We ran RPBE ΔSCF on r2SCAN+rVV10 geometries on a surface Mo atom (bonded to 10 Mo, and to N of the adsorbate; 0.1 Å above the adsorbate-free surface's top heavy atom) beside intact adsorbed SiH3(NMe2) on uncovered (110) face of molybdenum (θ = 0.89 nm⁻²) (remark: its lab check passed, but had no case like this; at best metastable, as a reacted form is lower) and found that its Mo 3d5/2 BE (vs. E_F, one-point calibration to experiment) is 227.82 eV and its E_B(Mo 3d5/2) − E_B(substrate Mo 3d5/2) is -0.08 eV.